Simulation summary

1. wurtzite ZnO (space group P63mc), K on Zn's site: DD-RSH-CAM (remark: a lower state may be missing; this method missed its lab check on levels) zero phonon line (electron capture at charge 0) 2.39 eV, relaxation energy (electron capture at charge 0) 1.08 eV, mean phonon energy (electron capture at charge 0) 43 meV, lower bound on the Huang Rhys factor (electron capture at charge 0) 25.0, classical barrier to nonradiative capture (electron capture at charge 0) 0.40 eV, emission peak if radiative (electron capture at charge 0) 1.31 eV